Computed values

With DFT (PBEsol), we obtain for the band of the antisymmetric C-H stretch of CH3 bonded to Si (2 modes per cell) at the reacting site after the step SiH3CH3(g) → SiH2CH3* + H* (at the two atoms of one dimer (bare Ge and bare Ge)) on otherwise H-covered Si(001)-2×1 (2.4 nm² cell) (remark: the product may have lower forms) a harmonic wavenumber (intensity-weighted mean) of 3047 cm-1. With rev-vdW-DF2, we obtain for the band of the symmetric Si-Cl stretch of Cl bonded to Si (mixed with the skeletal bend at SiH bonded to two Cl and O; one mode per cell) at the reacting site before the step O-SiHCl2* + H2O → O-SiHCl(OH)* + HCl (earlier: SiHCl3 binds at O-H and loses Cl as HCl) on amorphous SiO2 with 4.1 OH per nm² (1.5 nm² cell) (remark: such values missed their lab check in r2SCAN+rVV10; one small patch, and a learned potential made the glass; less sure, as it couples to atoms that were held) a harmonic wavenumber of 483 cm-1.